Relaxed structures from a DFT study of interstitial H in amorphous In-W-Zn oxide (In:W:Zn = 3:1:2)

They can include metastable forms and reference structures, such as a clean host or a free molecule. Learned potentials proposed many of the starting structures, and made any amorphous part.

A periodic cell (HIn30O95W10Zn20, charge -1), relaxed in HSE06:
156
Lattice="12.5605 0 0 0 12.5605 0 0 0 12.5605" pbc="T T T"
Zn 4.776 4.897 0.095
O 11.492 7.287 0.262
In 4.494 10.934 0.255
In 1.548 4.751 0.468
O 4.765 1.058 0.557
O 6.459 11.767 0.616
Zn 2.68 8.092 0.667
O 0.99 9.311 0.696
O 12.095 0.288 0.949
In 10.824 4.673 0.914
O 6.58 4.503 0.984
In 8.063 2.972 1.078
O 9.772 11.711 1.198
O 2.111 6.512 1.434
O 7.592 7.395 1.368
Zn 5.735 7.89 1.374
W 11.888 8.603 1.399
O 3.533 4.238 1.456
O 4.138 9.162 1.467
In 3.213 2.137 1.59
In 1.288 11.444 1.666
O 7.569 1.111 1.838
O 10.139 2.887 1.916
O 10.198 8.941 2.029
W 5.96 0.309 2.071
O 0.302 4.136 2.089
O 9.843 5.662 2.418
O 4.698 11.506 2.437
O 2.127 0.575 2.472
Zn 11.134 1.307 2.489
O 12.188 10.438 2.551
O 5.121 6.574 2.695
O 12.454 7.581 2.677
O 5.012 1.752 2.857
In 3.26 5.816 3.007
In 8.883 7.55 3.004
In 6.509 5.023 3.059
O 7.734 3.311 3.23
In 10.106 10.795 3.211
O 2.278 10.441 3.255
O 5.886 9.269 3.442
W 4.016 9.798 3.539
O 12.519 2.068 3.739
O 2.452 2.945 3.654
O 10.062 0.252 3.761
W 0.666 3.75 3.826
In 9.663 4.105 3.832
O 6.775 12.365 3.778
O 1.555 5.433 4.098
O 3.518 8.2 4.073
O 8.678 9.536 4.14
O 7.405 6.556 4.211
In 8.237 1.316 4.321
O 4.78 4.658 4.413
Zn 5.724 7.552 4.428
Zn 7.033 10.507 4.434
In 1.807 0.928 4.491
O 11.693 4.569 4.472
In 4.447 2.665 4.612
In 12.25 6.654 4.58
In 0.526 10.273 4.648
O 10.221 7.206 4.786
O 4.348 10.713 5.023
O 0.71 8.331 5.128
O 9.718 2.507 5.223
H 8.602 4.695 5.212
O 11.027 10.521 5.161
O 0.397 12.27 5.196
O 3.563 1.15 5.648
O 6.36 2.368 5.56
Zn 11.003 12.552 5.709
O 1.152 3.379 5.839
Zn 8.673 6.203 5.837
In 9.909 8.951 5.991
O 8.589 0.069 6.121
Zn 4.84 5.374 6.24
Zn 4.688 12.149 6.234
O 5.26 7.282 6.343
O 2.01 10.374 6.541
O 6.862 10.492 6.46
O 0.238 5.894 6.648
O 2.878 5.374 6.78
O 8.364 7.794 6.904
Zn 0.797 7.979 6.954
In 10.131 3.06 7.169
O 6.269 0.402 7.27
W 1.405 4.491 7.266
W 6.424 2.25 7.384
O 5.833 4.183 7.392
O 9.57 5.118 7.401
O 11.384 8.134 7.364
O 9.524 10.59 7.413
O 10.929 1.011 7.54
W 8.077 11.562 7.473
Zn 3.767 7.623 7.607
In 6.593 8.561 7.551
O 1.49 0.509 7.806
Zn 11.166 6.229 7.757
O 8.048 2.53 7.921
O 12.093 3.549 7.854
O 3.774 11.986 7.946
W 1.737 11.284 8.008
O 2.43 3.189 8.25
Zn 3.344 1.368 8.334
Zn 0.068 1.695 8.291
O 2.054 7.945 8.281
O 0.075 10.822 8.43
O 4.816 9.064 8.508
O 5.223 2.232 8.788
Zn 11.636 9.249 8.889
O 7.396 10.143 8.928
O 8.327 12.524 9.037
O 0.966 5.155 9.055
Zn 8.869 5.571 9.139
O 4.273 6.371 9.225
Zn 10.022 0.899 9.303
In 5.49 4.745 9.398
In 4.784 10.916 9.433
O 9.86 9.263 9.632
O 2.46 10.726 9.627
O 10.05 2.838 9.677
O 10.735 5.901 9.695
O 6.954 7.789 9.683
In 11.794 4.027 10.032
In 1.786 6.855 10.012
O 0.491 2.244 10.174
O 7.427 4.904 10.171
O 0.068 8.32 10.338
W 8.259 9.012 10.297
O 3.158 1.331 10.352
In 2.442 3.377 10.402
In 4.845 7.908 10.538
O 5.778 12.39 10.47
Zn 8.484 3.256 10.706
O 4.68 3.707 11.024
Zn 10.97 7.325 10.974
In 5.183 1.678 11.108
O 2.437 5.261 11.247
O 5.081 9.845 11.206
In 1.281 9.898 11.185
O 9.923 12.556 11.181
O 8.898 7.506 11.27
O 2.755 8.254 11.273
O 0.092 11.75 11.275
In 7.654 12.307 11.337
In 1.437 0.77 11.476
O 7.43 1.888 11.638
O 8.05 10.228 11.562
O 12.209 4.621 12.004
O 5.522 6.694 12.142
O 9.042 4.396 12.32
In 7.632 6.066 12.31
O 11.192 9.992 12.386
O 1.949 2.54 12.517
O 2.484 11.534 12.472
W 10.972 11.757 12.454

A periodic cell (HIn30O95W10Zn20, charge -1), relaxed in r2SCAN:
156
Lattice="12.5605 0 0 0 12.5605 0 0 0 12.5605" pbc="T T T"
In 4.54 11.036 0.145
Zn 4.794 4.943 0.162
O 11.502 7.258 0.229
In 1.588 4.764 0.449
O 4.746 0.968 0.532
Zn 2.689 8.118 0.617
O 0.987 9.338 0.655
O 6.529 11.763 0.679
In 10.9 4.661 0.923
O 12.069 0.311 1.016
O 6.579 4.426 1.034
In 8.099 2.9 1.171
O 9.753 11.702 1.305
O 2.141 6.542 1.397
O 7.626 7.349 1.428
Zn 5.776 7.897 1.416
W 11.874 8.609 1.365
O 4.176 9.176 1.362
O 3.533 4.261 1.485
In 3.278 2.16 1.555
In 1.261 11.448 1.551
O 10.201 2.853 1.941
O 10.191 8.905 2.041
W 5.928 0.245 2.132
O 7.601 1.07 2.068
O 0.393 4.045 2.067
O 2.084 0.614 2.294
O 4.641 11.466 2.443
Zn 11.173 1.267 2.52
O 9.959 5.62 2.491
O 12.162 10.446 2.513
O 12.487 7.596 2.648
O 5.221 6.516 2.745
O 5.054 1.772 2.853
In 3.282 5.894 3.019
In 8.94 7.471 3.031
In 6.446 4.858 3.125
O 2.259 10.489 3.204
In 10.057 10.818 3.208
O 7.85 3.324 3.335
O 5.876 9.129 3.388
W 3.955 9.686 3.42
O 2.512 2.851 3.712
O 12.474 2.058 3.817
W 0.786 3.677 3.822
In 9.813 3.982 3.806
O 3.371 8.062 3.801
O 6.651 12.208 3.826
O 10.017 0.372 3.881
O 1.603 5.423 4.083
O 8.655 9.502 4.136
In 1.892 0.747 4.333
In 8.074 1.235 4.303
O 7.531 6.308 4.314
Zn 5.854 7.465 4.444
Zn 6.969 10.378 4.449
O 4.791 4.529 4.478
O 11.814 4.577 4.473
In 12.311 6.637 4.543
In 0.523 10.246 4.57
In 4.534 2.492 4.832
O 10.248 7.193 4.811
O 4.29 10.365 5.018
O 0.736 8.33 5.114
O 11.014 10.551 5.113
O 0.412 12.232 5.126
O 3.683 0.688 5.314
O 6.58 2.201 5.493
Zn 11.064 12.531 5.657
O 1.207 3.412 5.853
Zn 8.695 6.31 5.861
In 9.912 8.993 5.972
O 8.479 0.082 6.129
Zn 4.824 5.327 6.249
Zn 4.754 11.835 6.169
O 5.246 7.276 6.282
O 6.663 10.652 6.426
In 10.329 3.279 6.484
O 2 10.357 6.531
O 0.222 5.97 6.641
O 2.91 5.47 6.805
O 8.273 7.941 6.808
Zn 0.81 8.073 6.956
O 4.651 2.618 7.061
O 10.941 1.207 7.205
H 7.169 4.98 7.226
O 9.522 5.232 7.226
W 1.405 4.567 7.254
W 6.493 2.205 7.435
O 6.305 4.571 7.381
O 11.394 8.238 7.354
O 9.491 10.588 7.382
O 8.289 2.587 7.471
In 6.513 8.658 7.503
W 8.056 11.585 7.547
O 6.336 0.435 7.623
Zn 3.748 7.534 7.591
O 1.535 0.599 7.681
Zn 11.157 6.342 7.745
O 12.017 3.623 7.775
O 3.835 11.992 7.876
W 1.755 11.357 7.955
Zn 3.381 1.461 8.09
Zn 0.048 1.751 8.16
O 2.327 3.27 8.268
O 2.055 7.959 8.289
O 0.064 10.939 8.392
O 4.734 9.044 8.481
Zn 9.655 1.501 8.681
Zn 11.588 9.396 8.869
O 7.242 10.314 8.885
O 8.495 0.036 9.048
O 0.9 5.215 9.045
Zn 9.05 5.117 9.111
O 6.175 2.655 9.236
O 4.369 6.328 9.195
In 4.93 10.953 9.353
In 5.65 4.776 9.532
O 9.775 9.242 9.516
O 10.758 5.928 9.638
O 2.446 10.837 9.597
O 9.889 3.135 9.685
O 6.941 7.874 9.662
In 11.826 4.027 9.99
In 1.679 6.906 10.019
O 3.286 1.416 10.142
O 0.469 2.212 10.071
O 7.558 5.024 10.315
O 0.007 8.4 10.299
In 2.514 3.438 10.381
W 8.267 8.944 10.365
In 4.799 7.915 10.521
O 5.808 12.412 10.556
Zn 8.402 3.242 10.88
Zn 10.99 7.318 10.942
In 5.247 1.748 11.111
O 4.649 3.768 11.123
O 5.092 9.86 11.144
In 1.287 9.954 11.137
O 2.428 5.34 11.217
O 2.73 8.293 11.232
O 9.865 0.028 11.343
In 1.525 0.774 11.319
O 0.076 11.776 11.338
O 8.939 7.569 11.388
In 7.715 12.329 11.374
O 8.013 10.238 11.548
O 7.453 1.881 11.836
O 12.246 4.612 11.974
O 5.55 6.713 12.162
O 2.043 2.545 12.4
O 9.076 4.38 12.438
In 7.659 6.021 12.373
O 11.123 9.978 12.381
O 2.504 11.555 12.364
W 10.949 11.768 12.509

A periodic cell (HIn30O95W10Zn20, charge -1), relaxed in HSE06:
156
Lattice="12.5605 0 0 0 12.5605 0 0 0 12.5605" pbc="T T T"
Zn 4.814 4.914 0.17
O 11.519 7.298 0.215
In 4.529 10.976 0.168
In 1.578 4.751 0.433
O 4.77 1.032 0.547
Zn 2.671 8.111 0.607
O 0.988 9.345 0.645
O 6.487 11.771 0.659
In 10.881 4.627 0.929
O 12.056 0.31 1.033
O 6.582 4.429 1.069
In 8.082 2.901 1.183
O 9.759 11.694 1.317
O 2.147 6.519 1.37
O 7.635 7.336 1.437
Zn 5.778 7.863 1.435
W 11.88 8.62 1.365
O 4.176 9.148 1.364
O 3.522 4.248 1.478
In 1.266 11.454 1.541
In 3.264 2.162 1.558
O 10.185 2.849 1.945
O 7.558 1.075 2.047
O 10.205 8.898 2.044
W 5.9 0.252 2.115
O 0.434 4.003 2.064
O 2.076 0.619 2.288
O 4.64 11.454 2.423
Zn 11.164 1.271 2.536
O 9.955 5.601 2.485
O 12.168 10.444 2.496
O 12.492 7.603 2.632
O 5.211 6.489 2.768
O 5.016 1.736 2.878
In 3.272 5.883 2.99
In 8.957 7.459 3.024
In 6.455 4.846 3.155
O 2.264 10.479 3.173
In 10.059 10.813 3.209
O 7.856 3.306 3.348
O 5.859 9.127 3.402
W 3.95 9.674 3.414
O 2.502 2.834 3.745
O 12.451 2.086 3.843
W 0.787 3.674 3.821
In 9.819 3.975 3.808
O 3.362 8.064 3.782
O 6.647 12.206 3.791
O 9.993 0.37 3.881
O 1.618 5.413 4.068
O 8.662 9.509 4.123
In 1.924 0.737 4.322
In 8.05 1.217 4.297
O 7.543 6.303 4.303
O 11.83 4.608 4.423
Zn 5.862 7.454 4.449
Zn 6.974 10.384 4.442
O 4.82 4.495 4.494
In 12.327 6.647 4.531
In 0.522 10.247 4.543
O 10.259 7.207 4.796
In 4.544 2.473 4.851
O 4.251 10.354 5.003
O 0.727 8.346 5.103
O 11.023 10.554 5.098
O 0.425 12.231 5.064
O 3.683 0.681 5.332
O 6.579 2.181 5.509
Zn 11.087 12.551 5.631
O 1.18 3.447 5.859
Zn 8.705 6.335 5.862
In 9.922 9 5.955
O 8.451 0.077 6.126
Zn 4.74 11.806 6.179
Zn 4.825 5.323 6.252
O 5.259 7.27 6.289
O 6.64 10.667 6.423
In 10.336 3.301 6.479
O 0.222 5.98 6.621
O 1.978 10.367 6.561
O 2.904 5.452 6.815
O 8.264 7.975 6.775
Zn 0.806 8.075 6.947
O 4.658 2.601 7.073
O 10.95 1.236 7.181
H 7.171 4.946 7.231
O 9.516 5.243 7.228
W 1.394 4.584 7.256
O 11.391 8.246 7.349
W 6.497 2.206 7.444
O 6.304 4.558 7.391
O 9.47 10.586 7.359
O 8.28 2.6 7.471
In 6.521 8.678 7.498
W 8.057 11.592 7.543
Zn 3.773 7.539 7.611
O 6.356 0.451 7.653
O 1.54 0.592 7.687
O 12.006 3.644 7.779
Zn 11.165 6.343 7.751
O 3.837 11.97 7.9
W 1.761 11.36 7.979
Zn 3.379 1.455 8.094
Zn 0.061 1.775 8.152
O 2.295 3.285 8.275
O 2.063 7.937 8.273
O 0.073 10.963 8.413
O 4.758 9.047 8.492
Zn 9.665 1.516 8.662
Zn 11.582 9.413 8.857
O 7.236 10.333 8.872
O 8.531 0.028 9.023
O 0.869 5.25 9.021
Zn 9.066 5.106 9.118
O 6.173 2.661 9.236
O 4.409 6.329 9.214
In 4.963 10.952 9.359
In 5.668 4.771 9.545
O 9.768 9.24 9.523
O 10.762 5.933 9.649
O 2.435 10.834 9.614
O 9.899 3.142 9.694
O 6.956 7.9 9.659
In 11.834 4.037 9.994
In 1.678 6.915 10.006
O 3.282 1.417 10.146
O 0.469 2.224 10.076
O 7.563 5.027 10.326
O 0.02 8.419 10.286
In 2.517 3.423 10.379
W 8.27 8.95 10.373
In 4.808 7.913 10.528
O 5.829 12.429 10.537
Zn 8.414 3.245 10.895
Zn 10.994 7.343 10.931
In 5.247 1.744 11.11
O 4.649 3.763 11.116
O 5.086 9.857 11.142
In 1.286 9.954 11.141
O 2.376 5.316 11.187
O 2.733 8.283 11.221
In 1.523 0.78 11.319
O 9.859 0.016 11.373
O 8.922 7.59 11.402
O 0.092 11.787 11.378
In 7.705 12.338 11.398
O 8.001 10.251 11.531
O 7.458 1.882 11.841
O 12.223 4.595 11.994
O 5.56 6.703 12.164
O 2.047 2.534 12.395
In 7.659 6.02 12.387
O 11.128 9.995 12.391
O 2.525 11.556 12.378
O 9.055 4.378 12.46
W 10.948 11.772 12.53

A periodic cell (In30O95W10Zn20), relaxed in r2SCAN:
155
Lattice="12.5605 0 0 0 12.5605 0 0 0 12.5605" pbc="T T T"
Zn 4.702 4.901 0.155
O 11.465 7.214 0.227
In 4.509 10.92 0.24
O 4.802 1.064 0.556
In 1.529 4.69 0.569
In 10.802 4.872 0.726
Zn 2.603 8.034 0.697
O 0.941 9.292 0.7
O 6.497 11.779 0.698
O 12.014 0.311 1.046
In 8.079 2.917 1.106
O 6.521 4.385 1.125
O 9.69 11.71 1.293
W 11.802 8.583 1.39
O 4.095 9.112 1.439
O 2.023 6.49 1.528
O 7.515 7.322 1.479
Zn 5.649 7.796 1.469
In 1.19 11.42 1.529
In 3.268 2.147 1.566
O 3.489 4.245 1.573
O 10.184 2.944 1.784
O 10.112 8.922 2.015
W 5.885 0.257 2.126
O 7.505 1.184 2.112
O 2.023 0.613 2.228
O 0.342 3.947 2.245
O 10.023 5.83 2.361
Zn 11.102 1.334 2.452
O 12.102 10.417 2.505
O 4.59 11.453 2.452
O 12.357 7.579 2.698
O 4.929 1.711 2.937
O 5.091 6.476 2.853
In 8.839 7.542 3.061
In 6.364 4.812 3.193
In 3.133 5.853 3.164
In 9.992 10.85 3.196
O 2.222 10.611 3.296
O 7.976 3.386 3.474
In 9.842 4.162 3.499
O 5.797 9.113 3.472
W 3.915 9.679 3.493
O 9.957 0.446 3.828
O 2.392 2.697 3.787
O 6.645 12.182 3.791
O 3.245 8.089 3.866
O 12.205 2.063 3.969
W 0.759 3.475 3.975
O 8.608 9.509 4.14
In 2.186 0.277 4.231
O 1.322 5.349 4.173
In 8.012 1.216 4.329
O 7.479 6.279 4.328
O 4.679 4.49 4.535
Zn 5.789 7.426 4.499
Zn 6.929 10.381 4.477
In 12.168 6.56 4.624
In 0.413 10.193 4.57
O 11.368 4.364 4.836
O 10.154 7.182 4.827
In 4.509 2.451 4.926
O 0.441 12.219 5.003
O 0.639 8.281 5.109
O 4.226 10.384 5.079
O 10.939 10.609 5.1
O 3.776 0.604 5.395
O 6.565 2.261 5.447
Zn 11.129 0.091 5.516
O 1.115 3.434 5.931
Zn 8.543 6.277 5.947
In 9.88 9.008 5.984
O 8.512 0.033 6.088
Zn 4.946 5.278 6.34
O 5.242 7.271 6.342
Zn 4.899 11.817 6.277
O 6.626 10.678 6.443
O 1.929 10.319 6.579
In 10.552 3.456 6.652
O 0.202 5.96 6.722
O 2.936 5.473 6.804
O 8.255 7.953 6.843
Zn 0.847 8.114 6.95
O 11.005 1.363 7.063
O 4.69 2.526 7.143
O 8.438 2.635 7.19
O 9.626 5.275 7.195
W 1.451 4.61 7.341
O 11.41 8.314 7.349
W 6.587 2.381 7.425
O 6.322 4.502 7.432
O 9.459 10.578 7.412
In 6.506 8.684 7.545
O 6.446 0.563 7.589
Zn 3.75 7.533 7.628
W 8.059 11.63 7.564
O 1.579 0.579 7.683
Zn 11.176 6.46 7.826
O 12.143 3.632 7.94
O 3.858 11.953 7.928
W 1.785 11.341 8.005
Zn 3.424 1.414 8.15
Zn 0.125 1.734 8.184
O 2.376 3.277 8.293
O 2.049 7.95 8.314
Zn 9.643 1.568 8.544
O 4.732 9.044 8.538
O 0.082 11.004 8.479
Zn 11.598 9.451 8.883
O 7.23 10.369 8.903
O 8.574 0.085 9.025
O 0.99 5.228 9.121
Zn 9.01 5.176 9.062
O 6.518 2.646 9.294
O 4.279 6.349 9.276
In 5.667 4.821 9.421
In 4.962 10.947 9.415
O 9.784 9.186 9.534
O 9.847 3.183 9.607
O 2.465 10.812 9.649
O 10.749 5.94 9.67
O 6.933 7.913 9.713
In 11.81 4.008 10.031
O 0.483 2.183 10.104
In 1.774 6.9 10.078
O 3.307 1.42 10.184
O 7.531 5.127 10.289
O 0.03 8.413 10.3
In 2.531 3.455 10.424
W 8.276 8.952 10.413
O 5.859 12.448 10.528
In 4.803 7.923 10.57
Zn 8.262 3.257 10.726
Zn 10.997 7.393 10.92
O 4.702 3.779 11.044
In 5.291 1.762 11.103
In 1.289 9.934 11.177
O 5.149 9.852 11.209
O 9.885 0.023 11.331
In 1.543 0.761 11.348
O 2.745 8.293 11.324
O 2.441 5.318 11.364
O 0.098 11.758 11.426
In 7.737 12.348 11.371
O 8.913 7.599 11.465
O 8.051 10.279 11.565
O 7.487 1.885 11.845
O 12.273 4.548 11.988
O 5.48 6.682 12.218
O 2.04 2.545 12.427
O 8.978 4.434 12.371
In 7.574 6.047 12.372
O 11.089 9.962 12.38
O 2.519 11.518 12.402
W 10.922 11.754 12.521
